Computed values

According to DFT-r2SCAN, a neutral Te vacancy (site 5 of 5) in La4BiTe7 (P-4m2) (24-atom cell, from the pure elements) has a defect formation energy of 3.75 eV. According to OFR2, PtAg3 (P-6m2) has a heat of formation of -0.03 eV per atom. At the AM05 level, Al substituting for Sn in Pd9Sn2Bi (P4/mmm) (1 in 4) (remark: doubtful: it includes the strain energy of another functional's geometry) shows a substitution energy of -0.46 eV. At the rev-vdW-DF2 level, a freestanding sheet of HfSeTe (P-3m1, #164) (N = 3 layers) shows an energy of cleavage of 0.34 J m⁻². According to DFT-r2SCAN, a (10-10) slab of NiP2Zr2 (P63/mmc, #194) (13.0 Å thick) has an electronic density of states near the Fermi level (within about 0.2 eV) of 0.329 states/eV per atom. At the DFT-r2SCAN level, a titanium substitutional on calcium in Au4CaMgY2 (R-3m, #166) (1/4 substitution) shows a substitution energy of 1.02 eV. At the DFT-PBEsol level, neutral arsenic on the aluminum site (site 4 of 7) in Al7As2InP6 (Cm, #8) (32-atom host supercell, chemical potentials taken from the elemental phases) shows a defect formation energy of 2.44 eV. According to HISS, a (110) slab of KNaRbSb (F-43m, #216) (5.8 Å thick) has an ionization potential (IP) of 2.11 eV.